Simulation summary

Calculations on Mn12Ge2SnSi (Fm-3) with r2SCAN yield a cell volume per atom of 15 Å³/atom.
With r2SCAN, we obtain for ordered Zn₀.₁₂₅Cd₀.₁₂₅Hg₀.₇₅Te (Pm, monoclinic) a cell volume per atom of 35 Å³/atom.
Calculations on CoHfSi (Pnma, orthorhombic) with r2SCAN yield a cell volume per atom of 14 Å³/atom.
Calculations on Al₂NPTi₆ (C2/m, monoclinic) with r²SCAN+D3(BJ) yield a cell volume per atom of 15 Å³/atom.